First-principles data

At the PET-OMat-S (machine-learned potential) level, rhombohedral BaTiO3 (+1% uniaxial strain along [11-20]) shows an E_strain of 0.207 meV atom⁻¹ and a uniaxial tensile stress (negative in compression) of 0.190 GPa.
According to PBEsol, alpha-cristobalite SiO2 (P41212, No. 92) (+2% biaxial strain in the (100) plane) has an E_strain of 0.723 meV atom⁻¹ and an average in-plane stress (σxx + σyy)/2 (tensile > 0) of 0.757 GPa.
At the PET-MAD-S 1.6 (machine-learned potential) level, orthorhombic BeCdSeTe (Pmm2, No. 25) (+0.5% biaxial strain in the (100) plane) shows an E_strain of 0.412 meV atom⁻¹ and an average in-plane stress (σxx + σyy)/2 (tensile > 0) of 0.534 GPa.
At the AM05 level, rhombohedral ordered Ge0.3Si0.7 (R3m, No. 160) (+1.5% biaxial strain in the (0001) plane, other dimensions held) shows an E_strain of 6.161 meV atom⁻¹ and an average in-plane stress (σxx + σyy)/2 (tensile > 0) of 3.064 GPa.
According to EAM (force field), gamma-TiCu (+1.5% biaxial strain in the (110) plane) has an E_strain of 4.293 meV atom⁻¹ and an average in-plane stress (σxx + σyy)/2 (tensile > 0) of 2.963 GPa.
According to r2SCAN, tetragonal CsRbCaH4 (I4mm, No. 107) (+3% shear strain between [100] and [001]) has an E_strain of 0.495 meV atom⁻¹ and a shear stress component of 0.237 GPa.
At the PET-OMat-S (machine-learned potential) level, monoclinic Cu2GeS3 (+0.5% biaxial strain in the (010) plane) shows an E_strain of 0.386 meV atom⁻¹ and an average in-plane stress (σxx + σyy)/2 (tensile > 0) of 0.662 GPa.
According to MEAM (force field), tetragonal CuPt4 (I4/m, No. 87) (+0.8% biaxial strain in the (001) plane) has an E_strain of 0.903 meV atom⁻¹ and an average in-plane stress (σxx + σyy)/2 (tensile > 0) of 1.265 GPa.
At the PBEsol+D3 level, cubic perovskite RbMgCl3 (-0.5% biaxial strain in the (110) plane) shows an E_strain of 0.433 meV atom⁻¹ and an average in-plane stress (σxx + σyy)/2 (tensile > 0) of -0.399 GPa.
At the PBEsol level, rhombohedral Li2MgHgF6 (R3, No. 146) (+3% uniaxial strain along [0001], other dimensions held) shows an E_strain of 2.138 meV atom⁻¹ and a uniaxial tensile stress (negative in compression) of 1.957 GPa.
At the LDA level, tetragonal K2MgGeSe4 (I-42m, No. 121) (+3.6% biaxial strain in the (110) plane, other dimensions held) shows an E_strain of 14.12 meV atom⁻¹ and an average in-plane stress (σxx + σyy)/2 (tensile > 0) of 2.289 GPa.
According to PBEsol, tetragonal Sc2ZnGeN4 (I-4, No. 82) (+2.4% biaxial strain in the (110) plane) has an E_strain of 10.52 meV atom⁻¹ and an average in-plane stress (σxx + σyy)/2 (tensile > 0) of 5.627 GPa.
At the PBEsol level, trigonal Cs2LiInCl6 (P-3m1, No. 164) (+1.5% uniaxial strain along [1-100]) shows an E_strain of 0.455 meV atom⁻¹ and a uniaxial tensile stress (negative in compression) of 0.340 GPa.
At the r2SCAN+D3(BJ) level, MgCd5Te6 (C222) (+4.5% shear strain between [010] and [001]) shows an E_strain of 4.262 meV atom⁻¹ and a shear stress component of 0.885 GPa.
At the r2SCAN+D3(BJ)-ATM level, rhombohedral Ba2CdTeO6 (R-3, No. 148) (+2.4% biaxial strain in the (0001) plane) shows an E_strain of 10.97 meV atom⁻¹ and an average in-plane stress (σxx + σyy)/2 (tensile > 0) of 4.928 GPa.
According to r2SCAN, pyrite-type MgO2 (-1.5% uniaxial strain along [001]) has an E_strain of 1.583 meV atom⁻¹ and a uniaxial tensile stress (negative in compression) of -3.622 GPa.
According to PET-OMat-S (machine-learned potential), chalcopyrite CuGaS2 (-3% uniaxial strain along [110]) has an E_strain of 5.062 meV atom⁻¹ and a uniaxial tensile stress (negative in compression) of -2.895 GPa.
At the r2SCAN level, pyrite-type ZnO2 (+1% biaxial strain in the (110) plane) shows an E_strain of 1.631 meV atom⁻¹ and an average in-plane stress (σxx + σyy)/2 (tensile > 0) of 2.691 GPa.
According to r2SCAN, tetragonal K2CdSnS4 (I-42m, No. 121) (+1% biaxial strain in the (110) plane) has an E_strain of 1.035 meV atom⁻¹ and an average in-plane stress (σxx + σyy)/2 (tensile > 0) of 0.637 GPa.
According to LDA, rhombohedral InGaZnO4 (R3m, No. 160) (+1.5% uniaxial strain along [1-100]) has an E_strain of 1.253 meV atom⁻¹ and a uniaxial tensile stress (negative in compression) of 2.338 GPa.
According to r2SCAN+D3(BJ)-ATM, orthorhombic Sn2OFBr (Cmme, No. 67) (+1.8% shear strain between [010] and [001]) has an E_strain of -0.727 meV atom⁻¹ and a shear stress component of -0.082 GPa.
According to PET-OMat-S (machine-learned potential), tetragonal TaPd (P4/nmm, No. 129) (-3% biaxial strain in the (001) plane) has an E_strain of 22.65 meV atom⁻¹ and an average in-plane stress (σxx + σyy)/2 (tensile > 0) of -6.251 GPa.
According to rev-vdW-DF2, In3GaSe2S2 (R3m) (-1% biaxial strain in the (0001) plane) has an E_strain of 1.616 meV atom⁻¹ and an average in-plane stress (σxx + σyy)/2 (tensile > 0) of -0.914 GPa.
At the SOGGA level, beta-PbO2 (P42/mnm, No. 136) (+0.75% uniaxial strain along [100]) shows an E_strain of 0.084 meV atom⁻¹ and a uniaxial tensile stress (negative in compression) of 0.361 GPa.